compound	symmetry	system	theory	remark	result
moganite (SiO2)	C2/c	+1.6% biaxial strain in the (010) plane	MACE-MPA-0 (machine-learned potential)	-	ΔE vs. the undeformed cell 2.759 meV per atom; mean in-plane stress σ_∥ (positive = tensile) 2.257 GPa
ordered MgFe5As1.5P0.5	C2	-	PBEsol+DMFT	-	calculated bandgap energy 0.00 eV
N	Immm	at 1.5 GPa	rev-vdW-DF2	-	CBM effective mass 1.64 mₑ
LiCoC2O6	R-3	-	PET-OMat-S (machine-learned potential)	-	lowest optical phonon frequency at Γ (imaginary shown as negative) 237.4 cm⁻¹
Sr2Sc2Se5	Ima2	-	PET-OMAD-S (machine-learned potential)	without LO-TO splitting	top zone-centre optical mode 297 cm⁻¹
Al7P6Sb	Cm	+0.75% uniaxial strain parallel to [010]	DFT-r2SCAN	-	hole effective mass (harmonic mean over directions) 0.366 mₑ; ΔE vs. the undeformed cell 0.472 meV per atom; uniaxial stress (tension positive) 0.944 GPa
Ag2CuSbTe4	I-42m	-	DFT-r2SCAN	-	unit cell dimension a 6.233 Å; lattice parameter c 12.88 Å; ρ 6.049 g cm⁻³; average nearest-neighbor distance ⟨d_NN⟩ 2.655 Å
CaGa2S4	I422	-	MS2	-	CBM effective mass 0.42 mₑ